At the r2SCAN meta-GGA level, Fe substituting for Al (next to 6 Al, 3 Co, 2 Rh and 3 Ru) in RuRhCoAl3 in P3m1 (1 in 18) (remark: doubtful) shows a lattice constant a of 4.148 Å, a lattice constant c of 5.100 Å, a mean distance from the doped site to its 14 nearest neighbours of 2.701 Å and a change in volume per atom of 0.439 %. According to r2SCAN meta-GGA, Cd4SnGeO8 in C2/m has a lattice constant a of 11.28 Å, a lattice constant b of 6.332 Å and a lattice constant c of 6.268 Å. At the r2SCAN meta-GGA level, Co-site Ag in Co2HfSi2 in I4/mmm (1 out of 10) shows a lattice constant a of 3.721 Å, a lattice constant c of 9.684 Å, a mean distance from the doped site to its 4 nearest neighbours of 2.385 Å and a change in volume per atom of 2.631 %. According to r2SCAN meta-GGA, La-site Cd in T′-phase La2CuO4 (1 out of 10) has a lattice constant a of 3.970 Å, a lattice constant c of 12.66 Å, a mean distance from the doped site to its 4 nearest neighbours of 2.264 Å and a change in volume per atom of -0.797 %. At the r2SCAN meta-GGA level, Fe12B5Si in Immm shows a lattice constant a of 6.553 Å, a lattice constant b of 6.831 Å and a lattice constant c of 7.776 Å. At the DFT (PBEsol) level, Au-site In (site 2 of 2) in Sr5Au2Ag in Fmmm (1 out of 8) shows a lattice constant a of 11.74 Å, a lattice constant b of 11.74 Å, a lattice constant c of 15.48 Å, a mean distance from the doped site to its 9 nearest neighbours of 3.302 Å and a change in volume per atom of 1.501 %. At the r2SCAN meta-GGA level, P-site Te in ZnGePAs in Cc (1 out of 8) shows a lattice constant a of 7.949 Å, a lattice constant b of 7.942 Å, a lattice constant c of 6.820 Å, a mean distance from the doped site to its 4 nearest neighbours of 2.661 Å and a change in volume per atom of 3.529 %. According to r2SCAN meta-GGA, Nb2Mo2CN3 in P2/m has a lattice constant a of 5.104 Å, a lattice constant b of 2.945 Å, a lattice constant c of 5.518 Å, a density of 8.643 g/cm³, a mean distance to the nearest neighbour of 2.178 Å and a β of the conventional cell of 90.44 °.